Calculated properties

Formula	Symmetry	Case	Method	Remark	Result
OH-terminated α-cristobalite SiO2(101) bearing 4.9 single Si–OH groups per square nanometer	-	C atom (in C4FeO4; bonded to O and Fe; one of 4 alike) of the adsorbed product of the step Fe(CO)5 → Fe(CO)4* + CO, adsorbed at a surface density of 0.61 × 10¹⁴ per cm²	PBEsol ΔSCF on r²SCAN+rVV10 geometries	not checked against measurements; the product may have lower forms; less sure, as electrons probably drifted into a level that the hole pulls down	core-level C 1s binding-energy shift (relative to C bonded to O and Fe in gaseous Fe(CO)5, a mean over 5 such atoms) -1.50 eV
SiO2 on the polar faces of 4H-SiC	-	C atom (bonded to 4 Si at 1.77 to 1.87 Å; 2.8 Å from the defect's centre; 1.6 Å into the 4H-SiC from the interface at the Si face (0001) of 4H-SiC) at interstitial H (charge +1; 1.1 Å into the amorphous SiO2 from the interface at the Si face (0001) of 4H-SiC) in a stack	PBEsol ΔSCF on HSE06 geometries	atoms' shifts narrowly missed their lab check; one small model of the interface	core-level C 1s binding-energy shift (relative to the mean line inside the 4H-SiC without the defect) 0.21 eV; initial-state part of the C 1s shift (relative to the mean line inside the 4H-SiC without the defect) 0.14 eV; final-state (screening) part of the C 1s shift (relative to the mean line inside the 4H-SiC without the defect) 0.07 eV
In2O3(111) (bixbyite, clean surface)	-	C atom (in CHO2; bonded to H and 2 O) of reacted HCOOH (split into CHO2 (on In) and H (on O)), adsorbed at a surface density of 0.56 × 10¹⁴ per cm²	HSE06 ΔSCF on r²SCAN+rVV10 geometries	not checked against measurements; other products may be lower; less sure, as electrons probably drifted into a level that the hole pulls down	core-level C 1s binding-energy shift (relative to C bonded to H and 2 O in gaseous HCOOH) -1.73 eV
bare, unpassivated (-111) surface of the monoclinic polymorph of HfO2	-	C atom (bonded to 3 H and C; one of 2 alike) of intact adsorbed acetone, adsorbed at a surface density of 0.76 × 10¹⁴ per cm²	PBEsol ΔSCF on r²SCAN+rVV10 geometries	not checked against measurements; a bond of the surface opens	core-level C 1s binding-energy shift (relative to C bonded to 3 H and C in gaseous acetone) -1.58 eV
clean TiN(100)	-	C atom (in C9H24N3Zr; bonded to 3 H and N; one of 3 alike) of the adsorbed product of the step Zr(NEtMe)4 → Zr(NEtMe)3* + NEtMe*, adsorbed at a surface density of 0.86 × 10¹⁴ per cm²	r²SCAN ΔSCF on r²SCAN+rVV10 geometries	not checked against measurements; the product may have lower forms; the hole is probably overscreened in this small cell	core-level C 1s binding-energy shift (relative to C bonded to 3 H and N in gaseous Zr(NEtMe)4, a mean over 4 such atoms, after adding the adsorbate-free surface's work function) -1.36 eV; final-state (screening) part of the C 1s shift (relative to C bonded to 3 H and N in gaseous Zr(NEtMe)4, a mean over 4 such atoms, after adding the adsorbate-free surface's work function) -1.86 eV
4H-SiC	P63mc	Ti on Si's site next to interstitial H, 4H polytype, charge +1, on the Si site with 4 C at 1.88 to 1.89 Å, atom: C with 1 H at 1.08 Å and 3 Si at 1.87 Å, 1.1 Å from the defect	r²SCAN ΔSCF	such values missed their lab check; it made C-H's shift too negative	core-level C 1s binding-energy shift (relative to the same site in the perfect crystal) 0.83 eV; core-level C 1s binding-energy shift (relative to the mean over C's sites in the perfect crystal) 0.86 eV
clean Cu2O(111)	-	C atom (bonded to 2 C and N) of intact adsorbed aniline, adsorbed at a surface density of 0.81 × 10¹⁴ per cm²	HSE06 ΔSCF on r²SCAN+rVV10 geometries	not checked against measurements; another termination may be more stable; the surface is metastable, as it has a lower form; includes a rearrangement of the slab; less sure, as electrons probably drifted into a level that the hole pulls down	core-level C 1s binding-energy shift (relative to C bonded to N and 2 C in gaseous aniline) -0.13 eV
bare Pd(111)	-	C atom (bonded to H and 2 C, and to Pd of the surface; one of 5 alike) of intact adsorbed aniline, coverage 0.95 per nm²	RPBE ΔSCF on r²SCAN+rVV10 geometries	not checked against measurements	core-level C 1s binding-energy shift (relative to C bonded to H and 2 C in gaseous aniline, a mean over 5 such atoms, after adding the adsorbate-free surface's work function) -0.43 eV
bare NiSi(010), in the setting Pnma, whose b is the shortest axis	-	C atom (bonded to 3 H and N; one of 4 alike) of intact adsorbed Zr(NEtMe)4, coverage 0.44 per nm²	r²SCAN ΔSCF on r²SCAN+rVV10 geometries	not checked against measurements; the thin slab distorts; the surface is metastable, as it has a lower form; partly dissociated, with a bond stretched by over 18%	core-level C 1s binding-energy shift (relative to C bonded to 3 H and N in gaseous Zr(NEtMe)4, a mean over 4 such atoms, after adding the adsorbate-free surface's work function) -0.74 eV; initial-state part of the C 1s shift (relative to C bonded to 3 H and N in gaseous Zr(NEtMe)4, a mean over 4 such atoms, after adding the adsorbate-free surface's work function) 1.32 eV; final-state (screening) part of the C 1s shift (relative to C bonded to 3 H and N in gaseous Zr(NEtMe)4, a mean over 4 such atoms, after adding the adsorbate-free surface's work function) -2.06 eV
hydroxylated wurtzite ZnO(0001), with 5.6 bridging OH per nm²	-	C atom (in C5H7O2; bonded to O and 2 C; one of 2 alike) of reacted acetylacetone (enol) (split into C5H7O2 (on Zn) and H (on O)), coverage 0.92 per nm²	PBEsol ΔSCF on r²SCAN+rVV10 geometries	not checked against measurements; the slab has an unscreened polarization field; other products may be lower; less sure, as electrons probably drifted into a level that the hole pulls down	core-level C 1s binding-energy shift (relative to C bonded to O and 2 C in gaseous Hacac, C-O 1.25 Å, C-C 1.43 to 1.50 Å) -2.52 eV
pristine titanium (0001) substrate	-	C atom (in C3H7O; bonded to 3 H and C; one of 2 alike) of reacted iPrOH (split into C3H7O (on Ti) and H (on Ti)), adsorbed at a surface density of 0.84 × 10¹⁴ per cm²	r²SCAN ΔSCF on r²SCAN+rVV10 geometries	not checked against measurements; other products may be lower	core-level C 1s binding-energy shift (relative to C bonded to 3 H and C in gaseous iPrOH, a mean over 2 such atoms, after adding the adsorbate-free surface's work function) -1.07 eV; initial-state part of the C 1s shift (relative to C bonded to 3 H and C in gaseous iPrOH, a mean over 2 such atoms, after adding the adsorbate-free surface's work function) 1.26 eV; final-state (screening) part of the C 1s shift (relative to C bonded to 3 H and C in gaseous iPrOH, a mean over 2 such atoms, after adding the adsorbate-free surface's work function) -2.33 eV
bare AlN(10-10)	-	C atom (in C12H10Co2O6; bonded to O and Co, and to N of the surface; one of 2 alike) of reacted dicobalt hexacarbonyl tert-butylacetylene (rearranged), coverage 0.59 per nm²	HSE06 ΔSCF on r²SCAN+rVV10 geometries	not checked against measurements; other products may be lower; less sure, as electrons probably drifted into a level that the hole pulls down	core-level C 1s binding-energy shift (relative to C bonded to O and Co in gaseous CCTBA, a mean over 6 such atoms) -1.17 eV
clean GaN(10-10)	-	C atom (in C2H5; bonded to 2 H and C, and to Ga of the surface; one of 2 alike) of reacted AlEt3 (split into C2H5Al (on Ga and N) and 2 × C2H5 (on Ga)), adsorbed at a surface density of 1.01 × 10¹⁴ per cm²	r²SCAN ΔSCF on r²SCAN+rVV10 geometries	not checked against measurements; other products may be lower	core-level C 1s binding-energy shift (relative to C bonded to 2 H, C and Al in gaseous AlEt3) -0.75 eV; initial-state part of the C 1s shift (relative to C bonded to 2 H, C and Al in gaseous AlEt3) 0.90 eV; final-state (screening) part of the C 1s shift (relative to C bonded to 2 H, C and Al in gaseous AlEt3) -1.65 eV
Ru(0001), with a quarter layer of O in hcp hollows (2×2)	-	C atom (bonded to 3 H and C, and to Ru of the surface) of intact adsorbed Mo(NtBu)2(NMe2)2, coverage 0.57 per nm²	RPBE ΔSCF on r²SCAN+rVV10 geometries	not checked against measurements	core-level C 1s binding-energy shift (relative to C bonded to 3 H and C in gaseous Mo(NtBu)2(NMe2)2, after adding the adsorbate-free surface's work function) -0.55 eV
bare Si0.5Ge0.5(100) in the p(2×2) buckled-dimer reconstruction	-	C atom (in C2H6N; bonded to 3 H and N; one of 2 alike) of reacted HfCp(NMe2)3 (split into C9H17HfN2 (on Ge) and C2H6N (on Si)), adsorbed at a surface density of 0.82 × 10¹⁴ per cm²	r²SCAN ΔSCF on r²SCAN+rVV10 geometries	not checked against measurements; one random arrangement of the alloy; other products may be lower	core-level C 1s binding-energy shift (relative to C bonded to 3 H and N in gaseous HfCp(NMe2)3) -0.49 eV; initial-state part of the C 1s shift (relative to C bonded to 3 H and N in gaseous HfCp(NMe2)3) 1.06 eV; final-state (screening) part of the C 1s shift (relative to C bonded to 3 H and N in gaseous HfCp(NMe2)3) -1.55 eV
pristine tantalum (110) substrate	-	C atom (in C2H5; bonded to 2 H and C, and to 3 Ta of the surface) of reacted GaEt3 (split into C2H5Ga (on Ta), C2H5 (on Ta), C2H4 (on Ta) and H (on Ta)), adsorbed at a surface density of 0.81 × 10¹⁴ per cm²	RPBE ΔSCF on r²SCAN+rVV10 geometries	not checked against measurements; other products may be lower	core-level C 1s binding-energy shift (relative to C bonded to 2 H, C and Ga in gaseous GaEt3, after adding the adsorbate-free surface's work function) -0.04 eV
clean InAs(110)	-	C atom (in C3H9Si; bonded to 3 H and Si; one of 3 alike) of the adsorbed product of the step SiMe3(NMe2) → SiMe3* + NMe2*, adsorbed at a surface density of 0.64 × 10¹⁴ per cm²	r²SCAN ΔSCF on r²SCAN+rVV10 geometries	not checked against measurements; the product may have lower forms	core-level C 1s binding-energy shift (relative to C bonded to 3 H and Si in gaseous SiMe3(NMe2)) -0.88 eV; initial-state part of the C 1s shift (relative to C bonded to 3 H and Si in gaseous SiMe3(NMe2)) 0.77 eV; final-state (screening) part of the C 1s shift (relative to C bonded to 3 H and Si in gaseous SiMe3(NMe2)) -1.65 eV
amorphous Si3N4 surface with 4.3 NH2 and 4.3 NH groups per nm²	-	C atom (bonded to 3 H and N; one of 6 alike) of intact adsorbed ZrCp(NMe2)3, adsorbed at a surface density of 0.86 × 10¹⁴ per cm²	PBEsol ΔSCF on r²SCAN+rVV10 geometries	not checked against measurements; one small patch, and a learned potential made the glass; the surface is metastable, as it has a lower form; partly dissociated, with a bond stretched by over 18%; a bond of the surface opens	core-level C 1s binding-energy shift (relative to C bonded to 3 H and N in gaseous ZrCp(NMe2)3) -0.60 eV
pristine rhodium (111) substrate	-	C atom (bonded to 2 H, N and C; one of 2 alike) of intact adsorbed HNEt2, adsorbed at a surface density of 1.01 × 10¹⁴ per cm²	RPBE ΔSCF on r²SCAN+rVV10 geometries	not checked against measurements	core-level C 1s binding-energy shift (relative to C bonded to 2 H, N and C in gaseous HNEt2, after adding the adsorbate-free surface's work function) -0.67 eV
amorphous InGaZnO4 with 6.9 OH per nm²	-	C atom (in C4H13N2OTi; bonded to 3 H and N; one of 4 alike) of the adsorbed product of the step O-Ti(NMe2)3* + H2O → O-Ti(NMe2)2(OH)* + HNMe2 (earlier: Ti(NMe2)4 binds at O-H and loses NMe2 as HNMe2), coverage 0.86 per nm²	r²SCAN ΔSCF on r²SCAN+rVV10 geometries	not checked against measurements; one small patch, and a learned potential made the glass; the surface is metastable, as it has a lower form; the product may have lower forms	core-level C 1s binding-energy shift (relative to C bonded to 3 H and N in gaseous Ti(NMe2)4, a mean over 8 such atoms) -0.34 eV; initial-state part of the C 1s shift (relative to C bonded to 3 H and N in gaseous Ti(NMe2)4, a mean over 8 such atoms) 0.37 eV; final-state (screening) part of the C 1s shift (relative to C bonded to 3 H and N in gaseous Ti(NMe2)4, a mean over 8 such atoms) -0.71 eV
amorphous Ta2O5 with 4.7 OH per nm²	-	C atom (in C4H12HfN2; bonded to 3 H and N; one of 4 alike) of the adsorbed product of the step O-H* + O-Hf(NMe2)3* → (O)2Hf(NMe2)2* + HNMe2 (earlier: Hf(NMe2)4 binds at O-H and loses NMe2 as HNMe2), coverage 0.79 per nm²	HSE06 ΔSCF on r²SCAN+rVV10 geometries	not checked against measurements; one small patch, and a learned potential made the glass; the surface is metastable, as it has a lower form; the product may have lower forms	core-level C 1s binding-energy shift (relative to C bonded to 3 H and N in gaseous Hf(NMe2)4, a mean over 8 such atoms) -0.35 eV
pristine tungsten (110) substrate	-	C atom (in C10H10Hf; bonded to H, 2 C and Hf, and to W of the surface) of reacted HfCp2Me2 (split into C10H10Hf (on W) and 2 × CH3 (on W)), adsorbed at a surface density of 0.88 × 10¹⁴ per cm²	r²SCAN ΔSCF on r²SCAN+rVV10 geometries	not checked against measurements; other products may be lower	core-level C 1s binding-energy shift (relative to C bonded to H, 2 C and Hf in gaseous HfCp2Me2, after adding the adsorbate-free surface's work function) -0.56 eV
clean (100) surface of germanium with p(2×2) ordering of buckled dimers	-	C atom (bonded to 3 H and C; one of 4 alike) of intact adsorbed Si(OEt)4, adsorbed at a surface density of 0.78 × 10¹⁴ per cm²	r²SCAN ΔSCF on r²SCAN+rVV10 geometries	not checked against measurements	core-level C 1s binding-energy shift (relative to C bonded to 3 H and C in gaseous Si(OEt)4) -0.50 eV; initial-state part of the C 1s shift (relative to C bonded to 3 H and C in gaseous Si(OEt)4) 1.03 eV; final-state (screening) part of the C 1s shift (relative to C bonded to 3 H and C in gaseous Si(OEt)4) -1.53 eV
Cl/Si(100)-(2×1) (1 ML, one Cl per dimer atom)	-	C atom (in C4H11O3P; bonded to 2 H, C and P) of reacted BuPO3H2 (bonded to the surface, from which Cl came loose), adsorbed at a surface density of 0.42 × 10¹⁴ per cm²	PBEsol ΔSCF on r²SCAN+rVV10 geometries	not checked against measurements; other products may be lower	core-level C 1s binding-energy shift (relative to C bonded to 2 H, C and P in gaseous BuPO3H2) 0.20 eV
pristine iridium (111) substrate	-	C atom (in C7H9; bonded to 3 C, and to Ir of the surface) of the adsorbed product of the step Ru(EtCp)2 → Ru(EtCp)* + EtCp*, adsorbed at a surface density of 0.98 × 10¹⁴ per cm²	PBEsol ΔSCF on r²SCAN+rVV10 geometries	not checked against measurements; the product may have lower forms	core-level C 1s binding-energy shift (relative to C bonded to 3 C and Ru in gaseous Ru(EtCp)2, after adding the adsorbate-free surface's work function) 0.02 eV
bare Cu(111)	-	C atom (bonded to H and 2 C, and to Cu of the surface; one of 2 alike) of intact adsorbed ScCp3, coverage 1.14 per nm²	RPBE ΔSCF on r²SCAN+rVV10 geometries	not checked against measurements; partly dissociated, with a bond stretched by over 18%	core-level C 1s binding-energy shift (relative to C bonded to H, 2 C and Sc in gaseous ScCp3, after adding the adsorbate-free surface's work function) -0.69 eV
TaN(100) (cubic, clean, distorted)	-	C atom (bonded to 3 H and C; one of 3 alike) of intact adsorbed dicobalt hexacarbonyl tert-butylacetylene, adsorbed at a surface density of 0.65 × 10¹⁴ per cm²	PBEsol ΔSCF on r²SCAN+rVV10 geometries	not checked against measurements; the thin slab distorts; the surface is metastable, as it has a lower form; a lower magnetic state wasn't used; partly dissociated, with a bond stretched by over 18%; the slab is probably too thin, so it may be 0.4 eV off; the hole is probably overscreened in this small cell; a charge-transfer final state, so the main line may lie higher	core-level C 1s binding-energy shift (relative to C bonded to 3 H and C in gaseous CCTBA, after adding the adsorbate-free surface's work function) -2.42 eV
half-monolayer (2×1) phase of O in triply coordinated sites on Mo(110)	-	C atom (in C13H17HfO; bonded to 3 H and O) of reacted Hf(MeCp)2Me(OMe) (split into C13H17HfO (on Mo and O) and CH3 (on Mo)), adsorbed at a surface density of 0.55 × 10¹⁴ per cm²	RPBE ΔSCF on r²SCAN+rVV10 geometries	not checked against measurements; other products may be lower	core-level C 1s binding-energy shift (relative to C bonded to 3 H and O in gaseous Hf(MeCp)2Me(OMe), after adding the adsorbate-free surface's work function) -0.61 eV
clean MgO(100)	-	C atom (in C4F5; bonded to 2 C and F; C-C 1.37 to 1.40 Å, C-F 1.42 Å) of reacted hexafluorobutadiene (split into C4F5 (on Mg and O) and F (on Mg)), adsorbed at a surface density of 0.71 × 10¹⁴ per cm²	PBEsol ΔSCF on r²SCAN+rVV10 geometries	not checked against measurements; other products may be lower	core-level C 1s binding-energy shift (relative to C bonded to 2 C and F in gaseous C4F6) -3.19 eV
hydroxylated rutile SnO2(110), with 4.7 terminal OH and 4.7 bridging OH per nm²	-	C atom (in C4H10Ga; bonded to 3 H and C; one of 2 alike) of the adsorbed product of the step O-H* + GaEt3 → O-GaEt2* + C2H6, coverage 0.78 per nm²	PBEsol ΔSCF on r²SCAN+rVV10 geometries	not checked against measurements; the product may have lower forms	core-level C 1s binding-energy shift (relative to C bonded to 3 H and C in gaseous GaEt3) -0.91 eV
gaseous acetone	-	C atom (bonded to 3 H and C; one of 2 alike), free molecule	CCSD(T) with a fixed core hole on r²SCAN+rVV10 geometries	-	core-level C 1s binding-energy shift (relative to C bonded to 4 H in gaseous CH4) 0.29 eV